Computed values

Task: estimate the DFT (PBEsol) result for a (111)-oriented surface of PtAg3 (Pm-3m) (thickness t = 6.9 Å) (remark: doubtful).
Answer: density of states within about 0.2 eV of the Fermi level 0.261 states/eV per atom

Q: What does PBE+D3(BJ) give for MoVS4 (P-6m2)?
A: The density of states within about 0.4 eV of the Fermi level is 0.292 states/eV per atom, the spin polarisation near the Fermi level is -19.14 % and the largest spin moment on one atom is 0.696 μB.

Q: What does PET-OMAD-S (machine-learned potential) give for a scandium atom occupying a zirconium lattice site in ZrCo2 (Fd-3m) (on 1 of 8 sublattice sites)?
A: The substitution energy is -0.07 eV.

Q: What does r²SCAN+D3(BJ) give for SnWO4 (I41md)?
A: The density of states within about 0.4 eV of the Fermi level is 0.500 states/eV per atom.